PBE+D3 run on γ-GaSe, ε_biax = +2% in the (0001) plane, all other strains zero finished: directional harmonic mean hole mass ⟨1/m_h*⟩⁻¹ = 0.157 mₑ, E_strain = 6.653 meV/atom, average of the two in-plane principal stresses (tension taken as positive) = 2.093 GPa [measured: GaSe (phase not stated): hole mass = 0.5 m_e (density-of-states, approximate value, p-type, Hall constant)]